Simulation summary

Al2B6N5P3 (space group P3m1), -3% biaxial strain parallel to (0001); TASK; calculated E_gap 0.00 eV